RuSn (Pm-3m)
functional: r2SCAN meta-GGA
Poisson's ratio (Hill average): 0.345
longitudinal speed of sound in a polycrystal: 5.028 km/s
transverse speed of sound in a polycrystal: 2.443 km/s
elastic Debye temperature: 320.7 K

CoSn2 (Fm-3m)
functional: PET-OMAD-S (machine-learned potential)
Poisson's ratio (Hill average): 0.298
longitudinal speed of sound in a polycrystal: 4.365 km/s
transverse speed of sound in a polycrystal: 2.341 km/s
elastic Debye temperature: 292.1 K

Rb2SeI6 (Fm-3m)
functional: GGA-PBEsol
Poisson's ratio (Hill average): 0.308
longitudinal speed of sound in a polycrystal: 2.154 km/s
transverse speed of sound in a polycrystal: 1.135 km/s
elastic Debye temperature: 110.9 K

Nb3Ni (Pm-3n)
functional: HISS
Poisson's ratio (Hill average): 0.302
longitudinal speed of sound in a polycrystal: 6.149 km/s
transverse speed of sound in a polycrystal: 3.272 km/s
elastic Debye temperature: 431.2 K